When a sheet of AsP in C2/m (1 layer) is calculated with r²SCAN+D3(BJ), the heat of formation is 0.14 eV atom⁻¹.
We ran r2SCAN on the (001) surface of Cu2Al in I41/amd (16.7 Å film) and found that its calculated energy gap is 0.00 eV.
When a (11-20) slab of KFrCl2 in R-3m, No. 166 (9.3 Å film) is calculated with r²SCAN+D3(BJ), the specific surface energy is 0.28 J/m².
When In5Ag2Sr in Immm, No. 71 is calculated with r2SCAN, the heat of formation is -0.26 eV atom⁻¹.
When a (11-20) slab of SnMnTl2Cl6 in R-3, No. 148 (11.1 Å film) is calculated with HISS (remark: not the ground state), the CBM depth below vacuum is 2.83 eV.
When Zn2CdRb2O4 in C2/m, No. 12 is calculated with GAM (remark: doubtful), the harmonic average of the effective mass of holes over crystal directions is 1.735 mₑ.
We ran PBEsol on C on the P site (C_P) in WPdP2 in P6_3/mmc, No. 194 (1 in 16) and found that its density of states N(E) averaged over approximately EF ± 0.4 eV is 0.286 states/eV per atom.
We ran PET-OMat-S (machine-learned potential) on the (010) surface of Sc6NiZn5 in Cmmm (13.9 Å film) and found that its specific surface energy is 1.19 J/m².
We ran PBEsol on a slab model of the (010) surface of SnRuLa3 (about 7 Å thick (on the ordered crystal's own axes)) and found that its density of states N(E) averaged over approximately EF ± 0.2 eV is 0.857 states/eV per atom.
When Si on the Al site (Si_Al) in κ-AlCo3C (12.5% Si) is calculated with r2SCAN, the density of states N(E) averaged over approximately EF ± 0.4 eV is 0.704 states/eV per atom.
When Sb on the Cu site (Sb_Cu) in hexagonal beta-CuCNS (1 in 8) is calculated with r2SCAN, the energy of substitution is 2.89 eV.
When Zn on the In site (Zn_In) in GaIn2AsSb2 in I-4m2, No. 119 (1 in 10) is calculated with HSE06, the calculated energy gap between occupied and unoccupied states is 0.000 eV.
We ran PBEsol on Al4BN4P in Cm, No. 8 and found that its calculated energy gap is 0.00 eV.
We ran MACE-MPA-0 (machine-learned potential) on a neutral Cu-on-Ni antisite defect (Cu_Ni) in NiCoCuS4 in Imma, No. 74 (28-atom cell, from the pure elements) and found that its formation energy E_f is 1.17 eV.
We ran AM05 on γ-Nb4N3 in I4/mmm and found that its density of states N(E) averaged over approximately EF ± 0.4 eV is 0.395 states/eV per atom.
We ran LDA on Al2S3 in C2/m, No. 12 and found that its heat of formation is -1.23 eV atom⁻¹. Experimentally, Al2S3 (P61) has a formation enthalpy of -172.9 kcal/mol (298 K, combustion microbomb calorimetry).
When Au3Sb2 in R-3m, No. 166 is calculated with LDA, the calculated energy gap is 0.00 eV.
When Ge on the Se site (Ge_Se) in PbSe2 in I4/mcm, No. 140 (1 in 16) is calculated with r2SCAN, the cell length a is 6.462 Å, the lattice parameter c is 7.808 Å, the mean shortest interatomic distance from the doping site is 2.369 Å and the relative variation of the volume per atom is -0.440 %.
We ran OFR2 on a neutral Si-on-Mg antisite defect (Si_Mg) in Rh2MgSi in Fm-3m, No. 225 (32-atom cell) and found that its density of states N(E) averaged over approximately EF ± 0.4 eV is 0.503 states/eV per atom.
When the (010) surface of AuAg4Al in Cmmm (6.3 Å film) is calculated with r2SCAN (remark: doubtful: the k-mesh, or the interpolation on it, may be too coarse), the E_vac − EF is 4.38 eV.
We ran r2SCAN on Si on the Ga site (Si_Ga) (5-fold site) in Ga6Pt4Ca in P-6m2, No. 187 (1 in 18) and found that its energy of substitution is 0.04 eV.
When Mg4Ca4Si3Ge in I4mm, No. 107 is calculated with PBEsol, the calculated energy gap is 0.00 eV.
We ran r²SCAN+D3(BJ) on MoW3Te8 in Pm and found that its calculated energy gap is 0.00 eV.
We ran HISS on VIn2O5 in Cmcm, No. 63 and found that its magnetization M is 0.12 μ_B/atom.